Q: What does a mean-field microkinetic model on optB88-vdW//rev-vdW-DF2 (worse than guessing on published processes) give for thermal ALD of WSi2 on Si-terminated tetragonal WSi2(112) from WO2Cl2, then Si3H8 (doses: 10 Pa for 2 s then 100 Pa for 10 s, with 5 s purges) (remark: this model missed its lab check; some by-products' volatility is assumed; saturation is unsure, as dense layers rebuild the surface; no growth of WSi2, with solid SiO2 favoured; that may be false, as this functional puts deposition too far uphill; not yet steady)?
A: The net Si loading per cycle at T = 100 °C is 0.00 atoms/nm², the net W loading per cycle at T = 100 °C is 0.00 atoms/nm², the net Si loading per cycle at T = 200 °C is 0.0051 atoms/nm² and the net W loading per cycle at T = 200 °C is 0.00 atoms/nm².

Task: estimate the a mean-field microkinetic model on RPBE//rev-vdW-DF2 (worse than guessing on published processes) result for thermal atomic layer deposition of TiSi<sub>2</sub> from Ti(C<sub>6</sub>H<sub>6</sub>)<sub>2</sub> and then SiH<sub>2</sub>Cl<sub>2</sub> on the silicon-terminated C54-TiSi<sub>2</sub>(111) surface (doses: 10 Pa for 2 s then 100 Pa for 10 s, with 5 s purges) (remark: this model missed its lab check; the model has no sink for the precursor's carbon, so any that stays limits growth; saturation is unsure, as dense layers rebuild the surface; no growth of TiSi2; that may be false, as this functional puts deposition too far uphill).
Answer: net Si loading per cycle at T = 100 °C 0.00 atoms/nm², net Ti loading per cycle at T = 100 °C 0.00 atoms/nm², net Si loading per cycle at T = 300 °C 0.00 atoms/nm², net Ti loading per cycle at T = 300 °C 0.00 atoms/nm², net Si loading per cycle at T = 400 °C 0.00 atoms/nm² and net Ti loading per cycle at T = 400 °C 0.00 atoms/nm²

Q: What does a mean-field microkinetic model on RPBE//rev-vdW-DF2 (worse than guessing on published processes) give for thermal ALD of TaSi2 on Si-terminated TaSi2(10-12) from Ta((CH3)3CN)(N(CH3)2)3, then Si3H8 (doses: 10 Pa for 2 s then 100 Pa for 10 s, with 5 s purges) (remark: this model missed its lab check; growth from the precursor alone may be false; the model has no sink for the precursor's carbon, so any that stays limits growth; saturation is unsure, as dense layers rebuild the surface; no growth of TaSi2; that may be false, as this functional puts deposition too far uphill)?
A: The net Si loading per cycle at T = 100 °C is 0.00 atoms/nm², the net Ta loading per cycle at T = 100 °C is 0.00 atoms/nm², the net Si loading per cycle at T = 200 °C is 0.00 atoms/nm², the net Ta loading per cycle at T = 200 °C is 0.00 atoms/nm², the net Si loading per cycle at T = 300 °C is 0.00 atoms/nm² and the net Ta loading per cycle at T = 300 °C is 0.00 atoms/nm².